First-principles data

PBEsol on HSE06 geometries predicts that the (Sn_Ga + O_i) complex in IGZO (InGaZnO4) (P2/m, #10) (Ga and Zn ordered in rows, charge 0, spin 1/2, about C1 symmetry, nucleus: In with 6 O at 2.14 to 2.22 Å, 4.04 Å from the atom with the most spin) (remark: this charge is never the stable one; the isotropic part lacks core polarization) has an isotropic part of the ¹¹⁵In hyperfine interaction of -16.0 MHz and a b(¹¹⁵In) (A∥ = a + 2b) of 2.29 MHz.
DD-PBE0 on HSE06 geometries predicts that a V_In center in cubic indium oxide (charge -2, spin 1/2, on the In site with 6 O at a mean 2.19 Å, about C1 symmetry, nucleus: In with 6 O at 2.15 to 2.20 Å, 2.2 Å from the atom with the most spin) (remark: this charge is never the stable one; the isotropic part lacks core polarization) has an isotropic part of the ¹¹⁵In hyperfine interaction of -160 MHz and a b(¹¹⁵In) (A∥ = a + 2b) of -0.72 MHz.